## TiW₂Cu in P4mm, no. 99
HSE06 results
N(E) within ~0.2 eV of EF: 0.683 states/eV per atom
avg. Fermi velocity vF: 3.498 10⁵ m/s

## Pd₂Co₃In₃ in P-62m, no. 189
rev-vdW-DF2 results
remark: doubtful: it includes the strain energy of another functional's geometry
ΔEf: 0.07 eV per atom

## Na2ScTiS4 in P2/m
SevenNet-0 (machine-learned potential) results
B0: 51 GPa

## BaYNaTe3 in Cmcm
AM05 results
hole effective mass (harmonic mean over directions): 0.362 m0

## La₈Sb₃As₂S₃ in C2/m, no. 12, uniaxial strain ∥ [001]: +1%
TM results
N(E) within ~0.4 eV of EF: 0.381 states/eV per atom

## MoMnAs in P4₂/mmc, no. 131
PET-OMat-S (machine-learned potential) results
energy difference ΔE with respect to the F-43m ordered configuration: 179.3 meV per atom

## C₂N₂S₃ in Pnma, no. 62, external pressure of 8 GPa
rev-vdW-DF2 results
CBM effective mass: 0.65 m0

## ScRhSi in Pnma, no. 62
PBEsol results
ΔEf: -1.16 eV per atom

## Hf₄SnSe₆Te₄ in P3m1, no. 156
r²SCAN results
N(E) within ~0.4 eV of EF: 0.153 states/eV per atom

## MnNi₂Al₄ in R-3m, no. 166
PBEsol results
N(E) within ~0.2 eV of EF: 0.643 states/eV per atom
spin polarization near the Fermi level: -65.29 %
maximum local spin moment: 1.897 μ_B
MCA energy (positive for easy-axis anisotropy): -0.023 meV per atom
Ku: -0.279 MJ/m³
M_orb for the most magnetic atomic species: 0.029 μ_B

## Pb4ZnS4Se in R3m
r²SCAN results
cell volume per atom: 31.8 Å^3/atom

## Ba₂SrI₆ in P-62m, no. 189
SevenNet-l3i5 (machine-learned potential) results
Voigt–Reuss–Hill shear modulus: 6.28 GPa
E_VRH: 17.27 GPa
c11: 29.79 GPa
c12: 21.89 GPa
c13: 19.43 GPa
c33: 26.08 GPa

## CaVCrB₆ in Imm2, no. 44, (001) biaxial strain, ε = +0.8%
PBEsol results
cell volume per atom: 9.4 Å^3/atom

## C4H20Cl6Ir2O6 in P-1, -0.8% biaxial strain in the (001) plane
r²SCAN+D3(BJ) results
remark: doubtful
CBM effective mass: 3.98 m0

## Sn₃O₄ in P2₁/c, no. 14, uniaxial strain ∥ [001]: -0.75%
B3LYP results
computed min. direct gap: 3.349 eV

## AgF, isolated sheet, biaxially strained in plane by +2%
LAK results
VBM depth below vacuum: 5.52 eV